Calculated properties

Formula & Symmetry & System & Method & Result \\
\hline
C$_4$CrHf$_4$Ti & #12 & neutral Vac$_{C}$ (next to 1 Cr, 3 Hf and 2 Ti), 30 atoms/cell & DFT (PBEsol) & density of electronic states g(E) within roughly 0.4 eV on either side of the Fermi level 0.659 states/eV per atom \\
Ni3AgSn3 & Cm & - & r2SCAN meta-GGA & volume 17.2 Å3/atom \\